DFT results

Within HSE, a neutral Pd-on-Pt antisite in Ba8Pt2Pd3 in C2/m (26-atom cell, from the pure elements) (remark: doubtful: it includes the strain energy of another functional's geometry) is found to have a formation energy E_f of 0.51 eV.